With scalar-relativistic CCSD(T), we obtain for the germanium–thallium neutral-atom pair in isolation (lowest-energy state found, zero impact parameter, as a function of c.m. collision energy) (remark: not checked against measurements; lacks spin-orbit coupling, which matters here) a distance of closest approach at 1 eV of 2.016 angstrom, a distance of closest approach at 3 eV of 1.889 angstrom, a distance of closest approach at 10 eV of 1.670 angstrom, a distance of closest approach at 30 eV of 1.434 angstrom and a distance of closest approach at 100 eV of 1.167 angstrom. With RPBE//r2SCAN+rVV10, we obtain for the etch reaction HfF4(s) + 2 HI(g) → HfF2I2(g) + 2 HF(g) of periodic bulk crystal of HfF4 in C2/c (remark: only r2SCAN+rVV10 has a lab check's verdict) an energy change of the overall reaction per etched atom of 1.20 eV. With r2SCAN on HSE06 geometries, we obtain for substitutional titanium on the hafnium site in monoclinic HfO2 (charge +1, spin 1/2, about C1 symmetry, nucleus: O with 3 Hf at 2.03 to 2.18 Å, 2.76 Å from the atom with the most spin) a net unpaired spin inside the atomic Voronoi polyhedron of 0.053 electrons. With HSE06, we obtain for polar orthorhombic (Pca21) ZrO2 with Gd on 3.12% of the cation sites, Sc on 3.12% of the cation sites and compensating vacancies on 1.56% of the O sites (stress-free, one quasi-random Zr30GdScO63 cell, single domain, axis 1 the long one and 3 along the polarization as counted from fluorite) (remark: not checked against measurements) a d33 of -1.4 pm/V, a d31 of -3.7 pm/V, a d32 of -2.3 pm/V, a d15 of -3.7 pm/V, a d24 of 7.9 pm/V and an effective piezoelectric coefficient d33,f of a clamped film along c of -3.12 pm/V. Calculations on the dissociation of adsorbed Al(CH3)Cl2 into adsorbed AlCl2 and CH3 on the Al-terminated RuAl(100) surface with optB88-vdW//rev-vdW-DF2 (remark: the same calculation in rev-vdW-DF2 missed its lab check) yield a reaction barrier measured from the adsorbed reactant of 0.99 eV and a transition-state energy referenced to the vapor-phase reactant of -1.26 eV. Calculations on wurtzite AlN with Sc on 16.7% of the cation sites ((0001) film at -3% biaxial strain, one quasi-random Al40Sc8N48 cell, lowest unconstrained path found for polarization reversal in 48 formula units) with LDA (remark: not checked against measurements) yield a ferroelectric switching barrier of 90.2 meV per formula unit. Calculations on an O atom (neighbours Ga at 1.86 Å (which has 4 O), Zn at 2.01 Å (3 O), Zn at 2.04 Å (4 O), In at 2.56 Å (6 O); 2.45 Å from the defect) at an O vacancy (charge +2; the missing O was bonded to 2 Ga and 2 Zn; nearest metals Zn at 2.1 Å, Ga at 2.3 Å, Ga at 2.4 Å, Zn at 2.4 Å and Ga at 2.9 Å) in low-density amorphous InGaZnO4 (5.53 g/cm³) with LAK on r2SCAN geometries (remark: such values missed their lab check; a learned potential made the glass) yield a nuclear quadrupole coupling constant C_Q of ¹⁷O of 4.50 MHz and an asymmetry parameter η of the electric field gradient tensor of 0.51. With r2SCAN + Boltzmann transport with electron-phonon scattering, we obtain for CsCl-type LaTl in Pm-3m (remark: this method missed its lab check on Hall coefficients for a constant mean free path) a weak-field ordinary Hall coefficient at 295 K of -9.07 ×10⁻¹⁰ m³/C and a phonon-limited μH(295 K) of 16 cm²/Vs. With DLPNO-CCSD(T)/CBS//B3LYP-D4 plus ωB97M-V/SMD solvation, we obtain for the aqueous cleavage of the Ge-H bond of GeH(SiH3)F-H (a cluster model of SiGe) by OH⁻ (3 further explicit waters, etchant at 1 mol/L, an alternative to the lowest path found, associative path) (remark: this method missed its lab check; rough, as a constrained structure stands in for a saddle; ωB97M-V's barriers for Ge and SiGe are far above those from measured etch rates) a Δ‡G at 25 °C (greatest increase from the reactants or any preceding local minimum) of 109.5 kJ/mol. Calculations on the gas-phase ion-pair dissociation e⁻ + ZrBr3 → ZrBr2⁺ + Br⁻ + e⁻ with B2GP-PLYP-D3(BJ)//ωB97X-D3(BJ) (remark: not checked against measurements) yield a thermochemical threshold at 0 K of 8.52 eV. Calculations on the dissociation of adsorbed Cu(CF3C(O)CC(CF3)O) into adsorbed Cu and adsorbed CF3C(O)CC(CF3)O on Al-terminated θ-CuAl2(001) with harmonic transition-state theory on r2SCAN+rVV10//rev-vdW-DF2 (remark: the same calculation in rev-vdW-DF2 missed its lab check on barriers; the surface itself rearranges) yield a log10 of the reverse rate coefficient in s⁻¹ per surface site at 300 °C, for unit coverages of the reacting species of 5.2. Calculations on the oxygen–oxygen complex (O_i–O_i) in α-Al2O3 in R-3c (ground-state configuration in each charge state) with HSE06 (remark: the supercell may bias an open shell's anisotropy; a charge isn't stable at this strain; not checked against measurements) yield a change in defect formation energy at -2% biaxial strain in the (001) plane for charge state +1, with the Fermi level at the VBM of 1193 meV. With r2SCAN, we obtain for an O atom (bonded to 1 Ga and 3 Zn; 2.94 Å from the defect) at interstitial H (charge +1; as a hydroxyl; nearest metals Ga at 2.3 Å, Zn at 2.6 Å, Ga at 2.7 Å, Zn at 2.9 Å and Zn at 3.1 Å) in a-GaZnO (Ga:Zn = 1:5) (remark: such values missed their lab check; a learned potential made the glass) a nuclear quadrupole coupling constant C_Q of ¹⁷O of -3.47 MHz and an asymmetry parameter η of the electric field gradient tensor of 0.21. Calculations on the aqueous reaction HF + Ge(OH)(GeH3)(SiH3)2 → GeF(OH)(GeH3)(SiH3) + SiH4 (undissociated molecules at 1 mol/L in pure water, no explicit solvent) with r2SCAN-D4/SMD//B3LYP-D4 (remark: checked against only a few measurements; the continuum hydrates HF too weakly) yield a G(products) − G(reactants) at 25 °C of -57.2 kJ/mol. Calculations on AlN (wurtzite), Ca content 8.33% and Hf content 8.33% of cation sites ((0001) thin film under 0% biaxial strain, one quasirandom Al40Ca4Hf4N48 supercell) with LDA (remark: the same calculation in r2SCAN+rVV10 missed its lab check) yield an optical dielectric constant normal to the c-axis of 4.94 and an electronic contribution-only relative permittivity ε∞,33, 3 ∥ c of 5.21. With transition-state theory on optB88-vdW//r2SCAN+rVV10, we obtain for the reaction C11H19O2* + H* → Hthd at a full inhibitor layer of 2,2,6,6-tetramethyl-3,5-heptanedione (enol) (bound by Hthd + NH2* → C11H19O2* + NH3; 1.7 per nm²) on amorphous Si3N4, surface groups: 4.3 NH2/nm² + 4.3 NH/nm² (A = 1.16 nm² per cell) (remark: r2SCAN+rVV10 missed its lab check on layers' densities and losses; its edge-sharing tetrahedra may be unusually reactive; no saddle was found; one patch of a glass that a learned potential made; the slab has a lower form) a log10 of the net turnover frequency in s⁻¹ at 150 °C, neglecting competing reactions of -29.2, a log10 of the net turnover frequency in s⁻¹ at 250 °C, neglecting competing reactions of -20.0, a log10 of the net turnover frequency in s⁻¹ at 350 °C, neglecting competing reactions of -13.8 and a log10 of the net turnover frequency in s⁻¹ at 450 °C, neglecting competing reactions of -9.4. Calculations on the sublimation Zn4(C6H10NO2)4(Me)4(s) → Zn4(C6H10NO2)4(Me)4(g) (C6H10NO2 has SMILES O=C([O-])N1CCCCC1) (molecular crystal, space group P42/n, Z = 2 in the primitive cell) with r2SCAN-D4//rev-vdW-DF2 (remark: the same calculation in rev-vdW-DF2 missed its lab check on differences between like compounds) yield an energy of sublimation in the static-lattice approximation of 179.4 kJ/mol, a ΔH_sub(298 K) estimated as ΔE_static − 2RT of 174.4 kJ/mol and a D4 London dispersion contribution to the sublimation energy (no vibrations) of 118.9 kJ/mol. With HSE06 on r2SCAN geometries, we obtain for an O atom (bonded to 3 Ga; 2.82 Å from the defect) at an O vacancy (charge 0; the missing O was bonded to 4 Ga; nearest metals Ga at 1.4 Å, Ga at 2.0 Å, Ga at 2.1 Å, Ga at 2.2 Å and Ga at 3.4 Å) in amorphous Ga2O3 (remark: such values missed their lab check; a learned potential made the glass; the sign means little, as η is near 1) a nuclear quadrupole coupling constant C_Q of ¹⁷O of 4.46 MHz. With ωB97M-V//ωB97X-D3(BJ), we obtain for gaseous LaCp2 (name: bis(cyclopentadienyl)lanthanum) a La 5d component of the MO emptied upon vertical ionization of 61 %, a La 6s component of the MO emptied upon vertical ionization of 26 %, a C 2p component of the MO emptied upon vertical ionization of 7 %, a portion of the vertically ionised orbital falling outside the shells occupied in the free atoms of 6 % and a r_rms (ionized orbital, vertical ionization) of 2.2 angstrom. Calculations on the transition state of the gas-phase ligand exchange MoH2Cp2 + AlH3 → MoH3Cp + AlH2Cp (via the spin-triplet route) with ωB97X-D3(BJ) yield an excess of spin-up over spin-down electrons on the first reactant's atoms of 1.95. With r2SCAN+rVV10, we obtain for the reaction SiH2* → SiH* + H* (decomposition of an adsorbed fragment; the group's H moves to a surface Ge atom that is bonded to its site) bridging neighbouring atoms of two dimers in one row (Ge and Sn) on otherwise bare Ge(001)-(2×1) (A = 2.56 nm² per surface cell) (remark: not checked against measurements; the initial surface has a lower form; the surface rearranged as it relaxed) a reaction energy for forming the product at the most favorable site found of -0.26 eV. With one-shot HSE06 on r2SCAN+rVV10 orbitals and geometries, we obtain for a polar o-phase (Pca21) ZrO2 (001) film with 6 layers of metal ions and vacuum on both sides (polar c axis, +1.5% in-plane biaxial strain, 1 OH⁻ on the P+ face and 1 H⁺ on the P− face per 27 Å²) (remark: not checked against measurements) a specific surface energy (mean of both faces, relative to the equally strained crystal and free H2O at 0 K) of 1.16 J/m2, an energy relative to the bulk monoclinic (P21/c) phase without strain and free H2O at 0 K of 419.5 meV per cation and a total energy of the uncleaved crystal at matching strain relative to that of undeformed monoclinic bulk (space group P21/c) of 86.5 meV per cation. With scalar-relativistic CCSD(T), we obtain for the gallium–gold neutral-atom pair in isolation (lowest-energy state found, zero impact parameter, as a function of c.m. collision energy) (remark: not checked against measurements) a distance of closest approach at 1 eV of 1.818 angstrom, a distance of closest approach at 3 eV of 1.744 angstrom, a distance of closest approach at 10 eV of 1.594 angstrom, a distance of closest approach at 30 eV of 1.396 angstrom, a distance of closest approach at 100 eV of 1.148 angstrom and a distance of closest approach at 300 eV of 0.909 angstrom. With HSE06 on r2SCAN+rVV10 geometries, we obtain for polar orthorhombic (Pca21) ZrO2 with Sr on 3.12% of the cation sites and compensating vacancies on 1.56% of the O sites ((001) thin film, in-plane biaxial strain +3%, one Zr31SrO63 quasirandom supercell, homogeneous ferroelectric switching along the Pbcm path in which O²⁻ penetrates the cation planes) (remark: not checked against measurements) a ferroelectric switching barrier of 187.3 meV per formula unit. With r2SCAN, we obtain for an In atom (neighbours O at 2.04, 2.11, 2.15, 2.18 and 2.22 Å; nearest metal Ga at 2.94 Å; 4.61 Å from the defect) at an O vacancy (charge +1; the missing O was bonded to 1 In and 2 Ga; nearest metals Ga at 1.7 Å, In at 2.2 Å, Ga at 2.7 Å, In at 3.4 Å and Ga at 3.4 Å) in amorphous phase of In-Ga-Zn-O with 1:4:1 cation stoichiometry (remark: not checked against measurements; a learned potential made the glass; this method's Ga and In couplings were 30 to 70% too small in two measured radicals; the isotropic part lacks core polarization; this form is never the stable one in HSE06) a ¹¹⁵In Fermi contact hyperfine coupling of 236 MHz, a weakest principal hyperfine coupling to the indium-115 nucleus of 229 MHz, an A_mid(¹¹⁵In) (hyperfine principal value of intermediate magnitude) of 231 MHz and a principal ¹¹⁵In hyperfine coupling constant of greatest magnitude of 248 MHz. With HSE06, we obtain for Nb3Al2N in P4132 (r2SCAN structure) a ρ₀λ product (constant mean free path approximation) of 43.3 ×10⁻¹⁶ Ω m². Calculations on the gas-phase dissociation n-C4H10 → nBu + H (parent molecule: butane) with B2GP-PLYP-D3(BJ)//ωB97X-D3(BJ) (remark: not checked against measurements) yield an energy required to break the bond at T = 0 K of 4.20 eV. With r2SCAN, we obtain for F on O's site next to a vacancy of Hf in HfSiO4 in I41/amd (in its lowest form at each charge) (remark: not checked against measurements) an E(-1/-3) - E_VBM of 1.00 eV, a d(ET − EV)/dp, -1/-3 level of 16 meV/GPa and a shift per unit pressure of the (-1/-3) trap depth measured from the conduction band edge, EC − ET of 9 meV/GPa. With RPBE on r2SCAN geometries, we obtain for vacancy-mediated silver diffusion in ZrN in Fm-3m (on the Zr sublattice, in a pair with one Zr vacancy) (remark: not checked against measurements) an Eb(solute–vacancy), with Eb > 0 for attraction of 0.02 eV. Calculations on the N-site vacancy at the screw-type threading dislocation with Burgers vector c in AlN in P6_3mc (pure screw, b = [0001] along its own line, minimum-energy core found, single defect in a cell 10.0 Å long along the line) with r2SCAN (remark: this method missed its lab check in Si) yield a binding energy to the dislocation in charge state +1 (positive = attractive) of 3.65 eV, a binding energy to the dislocation in charge state 0 (positive = attractive) of 4.55 eV and a binding energy to the dislocation in charge state -1 (positive = attractive) of 5.95 eV. With r2SCAN on r2SCAN+rVV10 geometries, we obtain for a C atom (bonded to 2 H, O and C) of intact adsorbed EtOH on bare (001) surface of C54-TiSi2 (coverage 0.64 × 10¹⁴ cm⁻²) (remark: the thin slab distorts; the surface is metastable, as it has a lower form) a ground-state Bader charge of C of 0.47 e, a Bader charge of C with the core hole (hole charge included) of -0.61 e and a gain in QTAIM electron population of the adsorbate due to the core hole (exaggerates the charge transfer) of 0.47. With scalar-relativistic ωB97M-V, we obtain for the argon–barium neutral-atom pair in isolation (lowest-energy state found, zero impact parameter, as a function of c.m. collision energy) (remark: not checked against measurements) a distance of closest approach at 1000 eV of 0.600 angstrom and a distance of closest approach at 3000 eV of 0.4089 angstrom.